Within LDA, rhombohedral PbAt$_{2}$ (R$\bar{3}$m) is found to have a volume per atom of 42 Å³/atom. Within rev-vdW-DF2, YPt2Ge2 (P4/nmm) (remark: doubtful: it relaxed to a cell whose proportions differ from the given one's by over 8%) is found to have a volume per atom of 19 Å³/atom. triclinic Pb$_{4}$Sr$_{2}$O$_{4}$BrCl$_{3}$ (P1) was studied in rev-vdW-DF2, where its volume per atom equals 25 Å³/atom. Within rev-vdW-DF2, CaSbS3 (R-3) is found to have a volume per atom of 26 Å³/atom.